Computed values

## hafnium nitride (HfN) in #225, freestanding 1.69-nm-thick (111)-oriented thin film, 13 atomic planes thick, hafnium outermost on each side
RPBE on rescaled r²SCAN geometries results
remark: functionals differ widely on its moments; another spin state competes
largest local magnetic moment on any atom: 0.30 Bohr magnetons
lowest site magnetic moment (largest moment taken as positive): -0.02 Bohr magnetons
net magnetic moment per 13-atom cell (sum of atomic moments): 0.58 Bohr magnetons

## intermetallic Al₃Hf in #139, free-standing wire, 0.81 nm across and running along [100],, D0₂₂ structure, 12 atoms per repeat, Al₉Hf₃
PBEsol on rescaled r²SCAN geometries results
remark: functionals differ widely on its moments
largest local magnetic moment on any atom: 0.00 Bohr magnetons

## ruthenium (Ru) in #194, cleavage along a (0001) plane doped with Pb at Ru sites, Pb areal density 3.95 nm⁻², i.e. 1 per 4 in-plane primitive cells, uncharged cell, interlayer spacing 2.13 Å at the cut
r²SCAN results
remark: r2SCAN probably overstates the clean faces' magnetism
largest magnetic moment on any atom after rigid separation by 0.45 Å: 0.49 Bohr magnetons
largest magnetic moment on any atom after rigid separation by 0.52 Å: 0.54 Bohr magnetons
largest magnetic moment on any atom after rigid separation by 0.65 Å: 0.61 Bohr magnetons
largest magnetic moment on any atom after rigid separation by 0.9 Å: 0.69 Bohr magnetons
largest magnetic moment on any atom after rigid separation by 1.4 Å: 0.76 Bohr magnetons
largest magnetic moment on any atom after rigid separation by 2.2 Å: 0.75 Bohr magnetons

## tantalum nitride (TaN) in #187, freestanding 0.72-nm-thick (0001)-oriented thin film, ordered array of 6.7 fluorine adatoms per nm² on the upper face of 5 atomic layers ending in tantalum on both sides
RPBE on rescaled r²SCAN geometries results
remark: functionals differ widely on its moments
largest local magnetic moment on any atom: 0.00 Bohr magnetons